First-principles data

Calculations on rhombohedral Y2CTe (space group R-3m) with r2SCAN+rVV10 yield an E_f of -1.11 eV atom⁻¹.

With r2SCAN meta-GGA, we obtain for tetragonal CsCu5AuP2 (space group P4/mmm) an E_f of -0.16 eV atom⁻¹.

Calculations on Ni5Ir2Al5GeSi2 (space group R3m) with r2SCAN meta-GGA yield an E_f of -0.60 eV atom⁻¹.

Calculations on monoclinic AlV3O9 (space group C2/c) with r2SCAN meta-GGA yield an E_f of -2.65 eV atom⁻¹.

Calculations on tetragonal NaAlGe (space group P4/nmm) with r2SCAN meta-GGA yield an E_f of -0.26 eV atom⁻¹.

Calculations on orthorhombic MgInAsTe (space group Pca21) with r2SCAN+rVV10 yield an E_f of -0.66 eV atom⁻¹.

Calculations on tetragonal CuAlBPN4 (space group I-4) with r2SCAN meta-GGA yield an E_f of -0.78 eV atom⁻¹.

With r2SCAN meta-GGA, we obtain for rhombohedral Li3Mg2Ir (space group R-3m) an E_f of -0.15 eV atom⁻¹.

With r2SCAN+U, we obtain for inverse spinel MgAl2O4 (space group P4122) an E_f of -3.32 eV atom⁻¹. Experimentally, MgAl2O4 (Fd-3m) has a formation enthalpy of -3.4041 eV/atom (298.15 K, oxide melt solution calorimetry).

With r2SCAN meta-GGA, we obtain for U2Ti (space group P6/mmm) an E_f of -0.10 eV atom⁻¹.

Calculations on HfGe (space group Pnma) with r2SCAN meta-GGA yield an E_f of -0.68 eV atom⁻¹.

With r2SCAN meta-GGA, we obtain for orthorhombic Cs3SbO4 (space group Pnma) an E_f of -1.71 eV atom⁻¹.

With r2SCAN meta-GGA, we obtain for hexagonal Y5Pt3 (space group P63/mcm) an E_f of -1.05 eV atom⁻¹.

With r2SCAN+rVV10, we obtain for 2H-SiC (space group P63mc) an E_f of -0.31 eV atom⁻¹. As measured, SiC (phase not stated) has a formation enthalpy of -15 kcal/mol (298 K).

With r2SCAN meta-GGA, we obtain for Ca3Sc2Si3O12 garnet an E_f of -3.46 eV atom⁻¹.

Calculations on monoclinic Cu2(HCO3)(NO3)3 (space group P21) with r2SCAN+U+rVV10 yield an E_f of -0.67 eV atom⁻¹.

Calculations on orthorhombic CoO(OH) (space group Pnma) with r2SCAN+U yield an E_f of -1.17 eV atom⁻¹.

Calculations on tetragonal Mg3Hg2Se5 (space group I-4m2) with r2SCAN+rVV10 yield an E_f of -0.95 eV atom⁻¹.

With r2SCAN meta-GGA, we obtain for tetragonal InPO4 (space group I41/amd) an E_f of -2.21 eV atom⁻¹.

With r2SCAN meta-GGA, we obtain for rhombohedral NaMn3O7 (space group R-3) an E_f of -1.87 eV atom⁻¹.

Calculations on trigonal Mg3Ga2Te4O18 (space group P321) with r2SCAN meta-GGA yield an E_f of -1.72 eV atom⁻¹.

Calculations on orthorhombic GaCl2F (space group Immm) with r2SCAN+rVV10 yield an E_f of -1.88 eV atom⁻¹.

Calculations on ErBeAl (space group P63mc) with r2SCAN meta-GGA yield an E_f of -0.31 eV atom⁻¹.

With r2SCAN meta-GGA, we obtain for cubic Ni3Zn (space group Pm-3m) an E_f of -0.10 eV atom⁻¹.

Calculations on rhombohedral Zr10ON10 (space group R3m) with r2SCAN meta-GGA yield an E_f of -2.00 eV atom⁻¹.

Calculations on cubic TiVMnFe (space group F-43m) (ISPIN = 1) with r2SCAN meta-GGA yield an E_f of -0.14 eV atom⁻¹.

Calculations on Sc4Ir3Sn (space group P4/mmm) with DFT (PBEsol) yield an E_f of -0.85 eV atom⁻¹.

With r2SCAN meta-GGA, we obtain for orthorhombic Cu2NiIn (space group Cmcm) an E_f of -0.04 eV atom⁻¹.

With r2SCAN+rVV10, we obtain for trigonal RbLi2Sc3O6 (space group P-3m1) an E_f of -3.16 eV atom⁻¹.

Calculations on triclinic La16CuNi7O32 (space group P-1) with r2SCAN+U yield an E_f of -3.02 eV atom⁻¹.

With r2SCAN meta-GGA, we obtain for Gd2Si2O7 (space group C2/m) an E_f of -3.44 eV atom⁻¹.

With DFT (PBEsol), we obtain for KSbS2 (space group P2/c) an E_f of -0.72 eV atom⁻¹.